| crystal | space group | system | theory | remark | result |
|---|---|---|---|---|---|
| Bi4Ba3Li4 | No. 71 | lattice constants ordered as a < b < c | r²SCAN | without dispersion, so weakly bound layers or chains may lie too far apart | lattice constant a 5.109 Å; b-axis lattice constant 7.858 Å; unit-cell edge length c 16.823 Å |
| polar orthorhombic ZrO2 (space group 29) with cation-site Al at 6.25% and compensating O vacancies on 1.56% of the O sublattice | - | (001) thin film under +1% biaxial strain, one quasirandom Zr30Al2O63 supercell | HSE06 on r²SCAN+rVV10 geometries | not checked against measurements | calculated band gap Eg (counting any defect levels) 5.10 eV |
| Cl substituting for one Rh atom in the outermost plane of stepped Rh(211) | - | optimized geometry has Cl off its nominal site | r²SCAN+rVV10 on rescaled rev-vdW-DF2 geometries | the same calculation in rev-vdW-DF2 missed its lab check on pure metals; the slab may have a lower magnetic state | substitution energy of Cl for Rh (Cl referenced to gas-phase HCl minus ½ H2, Rh to solid Rh) -1.34 eV; energy change on moving the impurity to this site from an equivalent site 4.5 Å below the surface -4.95 eV |
| dissociation of adsorbed CHCCHC into adsorbed CCHCC and H on Ru(10-15) | - | - | harmonic transition-state theory on rev-vdW-DF2 | this method missed its lab check on barriers | log10 of the forward rate constant in s⁻¹ at 200 °C 7.0; log10 of the forward rate constant in s⁻¹ at 300 °C 8.1; log10 of the forward rate constant in s⁻¹ at 400 °C 9.0; common logarithm of the rate constant of the back reaction in s⁻¹ per site, at 300 °C and unit coverages 6.0 |
| reaction BeBr2(g) + e⁻ → BeBr⁺(g) + Br(g) + 2e⁻ | - | - | B2GP-PLYP-D3(BJ)//ωB97X-D3(BJ) | not checked against measurements | 0 K thermochemical threshold energy 13.26 eV |
| gas-phase dissociation Mo(C4H6)(CO) → Mo(CO) + 1,3-C4H6 | - | ligand: butadiene | r²SCAN-D4//ωB97X-D3(BJ) | not checked against measurements | ΔE_diss(0 K) 2.85 eV |
| hydroxylated rutile SnO2(110) with 4.7 terminal OH and 4.7 bridging OH per nm² | - | reaction O-H* + Sn(NMe2)4 → O-Sn(NMe2)3* + HNMe2 (first ligand exchange), 1.29 nm² supercell | r²SCAN+rVV10 | not checked against measurements; sensitive to the slab's thickness | adsorption energy of the reactant before it reacts (negative values mean binding) -1.09 eV |
| niobium monophosphide | No. 109 | - | optB88-vdW//rev-vdW-DF2 | not checked against measurements | formation free energy at 200 °C with harmonic phonons, referenced to solid Nb and black phosphorus -0.962 eV/atom; formation free energy at 300 °C with harmonic phonons, referenced to solid Nb and black phosphorus -0.953 eV/atom; formation free energy at 400 °C with harmonic phonons, referenced to solid Nb and black phosphorus -0.944 eV/atom |
| gas-phase abstraction reaction of TaI5 with CH3 to give TaI4 and CH3I | - | - | ωB97X-D3(BJ) | - | internuclear separation of the reacting Ta–I bond in the first reactant 2.61 Å; Mayer bond index for the Ta-I bond that reacts in the first reactant 1.26; Hirshfeld partial charge on the Ta atom of the first reactant 0.34 e |
| RP-type layered perovskite Ca3Ti2O7 | - | (001) film at +2% biaxial strain, space group Cmc21, the ideal Ruddlesden-Popper cell's axes a ≤ b, single domain at 0 K and fixed strain | r²SCAN+rVV10 with PBEsol's Born charges and ε∞ | this method missed its lab check; the cell is polar, so this may be a frozen ferroelectric's response | static relative permittivity εr (lowest principal value) 22.7; middle principal value of the diagonalised static permittivity tensor 59.6; largest principal static dielectric constant 72.0 |
| wurtzite AlN with Hf on 2.08% of the cation sites and C on 2.08% of the anion sites | - | cell and ions relaxed to zero stress, single Al47HfCN47 SQS cell | r²SCAN+rVV10 | - | (Z*11 + Z*22)/2 of Al, mean, with axis 3 along c 2.54 e; mean Z*33 of Al (3 ∥ c) 2.69 e; (Z*11 + Z*22)/2 of Hf, mean, with axis 3 along c 3.41 e; mean Z*33 of Hf (3 ∥ c) 4.86 e; (Z*11 + Z*22)/2 of N, mean, with axis 3 along c -2.56 e; mean Z*33 of N (3 ∥ c) -2.72 e |
| amorphous form of InGaZnO4 | - | O atom (bonded to 2 Ga and 2 Zn; to 1 Ga and 2 Zn without the defect; 2.93 Å from the defect) at an O vacancy (charge +2; the missing O was bonded to 2 Ga and 1 Zn; nearest metals Zn at 1.8 Å, Ga at 2.2 Å, Ga at 2.3 Å, Zn at 2.9 Å and Zn at 3.4 Å) | r²SCAN | not checked against measurements; a learned potential made the glass; without the cell's charged background, about 0.2 eV higher per unit of positive charge; with the core hole its sign may differ | initial-state chemical shift of the O 1s binding energy from its mean in the defect-free film 0.32 eV; O 1s binding energy shift in the initial-state approximation, relative to the same atom without the defect -0.05 eV |
| fluorinated β-Ga2O3(010), with 11.6 F per nm² | - | ligand transfer F* + GaCl3 → Cl* + GaFCl2, which hands Cl to a top Ga atom (originally bonded to 3 F and 2 O), 1.37 nm² cell | RPBE//r²SCAN+rVV10 | not checked against measurements; the surface is metastable, as it has a lower form | ΔE_ads before reaction (negative if bound) -0.47 eV; final-state energy before desorption, relative to the separated reactants -0.12 eV |
| silicon (100) surface, 2×1 dimer reconstruction, with one hydrogen atom on each dimer atom | - | reaction PCl3 → PCl2* + Cl* (opening one of the surface's Si-Si bonds), supercell area 1.18 nm², p_gas = 10 Pa | transition-state theory on optB88-vdW//r²SCAN+rVV10 | r2SCAN+rVV10 missed its lab check on sticking probabilities; with estimated vibrations | log10(net TOF / s⁻¹) at 150 °C, without competing reactions -14.0; log10(net TOF / s⁻¹) at 250 °C, without competing reactions -11.4; log10(net TOF / s⁻¹) at 350 °C, without competing reactions -9.6; log10(net TOF / s⁻¹) at 450 °C, without competing reactions -8.2 |
| gaseous BF3(NHMe2) | - | name: (dimethylamine)trifluoroboron | PBE0-D3(BJ)//ωB97X-D3(BJ) | not checked against measurements | vertical IE 11.82 eV; adiabatic ionization energy (AIE) with the cation as a loose complex of fragments 9.00 eV |
| β-Si3N4(0001) functionalized with OH at 6.0/nm² and NH at 6.0/nm² | - | band of the bend of NH bonded to two Si (mixed with the torsion of OH bonded to Si; bend of OH bonded to Si; the lower in wavenumber of 2 such; 9 modes per cell), 1.5 nm² surface cell | GGA-PBEsol | not checked against measurements | integrated IR absorption intensity per cell, polarised along the surface normal 21 km/mol |
| dipalladium silicide | No. 189 | jump of one host Pd atom into a neighboring Pd vacancy, initial site 3f (Pd), final site 3g (Pd), separation 2.82 Å, jump vector (-0.34, 0, 0.5) in units of the lattice vectors | RPBE | not checked against measurements; the crystal distorts easily, so it may depend on the cell | saddle-point energy relative to the initial state 0.70 eV; reverse migration barrier 0.68 eV |
| reactant complex of the gas-phase oxidative addition RhCp + H2O → RhHCp(OH) | - | on the triplet surface | PBE0-D3(BJ)//ωB97X-D3(BJ) | not checked against measurements | ΔH(298 K) relative to separated reactants -55.1 kJ mol⁻¹ |
| (101) face of alpha-cristobalite SiO2 carrying 4.9 hydroxyls per square nanometre as single silanols | - | N atom (in Br2H2HfN; bonded to 2 H and Hf; accepting an H bond from O) of the adsorbed product of the step O-HfBr3* + NH3 → O-HfBr2(NH2)* + HBr (earlier: HfBr4 binds at O-H and loses Br as HBr), adsorption density 0.61 nm⁻² | PBEsol ΔSCF on r²SCAN+rVV10 geometries | not checked against measurements; the product may have lower forms | EB(N 1s) − EB(N 1s of N bonded to 3 H in gas-phase NH3) -1.59 eV |
| clean m-ZrO2(-111) | - | reacted SiF4 (split into F3Si (on O and Zr) and F (on Zr)), adsorption density 0.75 nm⁻² | r²SCAN on r²SCAN+rVV10 geometries | other products may be lower | adsorption-induced vacuum level shift ΔE_vac (relative to the surface without adsorbate) 0.25 eV |
| fluorite CoSi2 Σ11 (113)[1-10] STGB containing Ru substituted for Si | - | 1.07 at/nm² of solute | GGA-PBEsol | not checked against measurements | ΔE_seg, most stable site, referenced to the like site in bulk CoSi2 (negative for binding) -1.18 eV |
| [LaF6(H2O)]³⁻(aq) | - | capped trigonal prismatic, singlet | B3LYP-D4/C-PCM with 12 explicit outer waters | - | d_avg(La–F) 2.443 Å; average La–O distance to the coordinated water molecules 2.751 Å; count of donated hydrogen bonds to outer-sphere water 2; number of HOH···solute hydrogen bonds from the outer waters 11 |
| monoclinic Hf0.5Zr0.5O2, space group P21/c | - | -3% biaxial strain relative to the polar phase's (001) plane, lowest-energy orientation for this phase, one Hf16Zr16O64 SQS cell | r²SCAN | not checked against measurements | energy difference from the polar Pca2_1 film, E − E_film(Pca2_1) -48.6 meV per formula unit |
| amorphous In-Ga-Zn oxide (In:Ga:Zn = 10:1:1) | - | Zn atom (bonded to 4 O; 2.16 Å from the defect) at an O vacancy holding one H (charge +1; as H on metal; the missing O was bonded to 2 In, 1 Ga and 1 Zn; nearest metals In at 2.1 Å, Zn at 2.2 Å, In at 2.2 Å, Ga at 2.4 Å and In at 3.6 Å) | LAK on r²SCAN geometries | such values missed their lab check; a learned potential made the glass | ⁶⁷Zn quadrupolar coupling constant C_Q 33.7 MHz |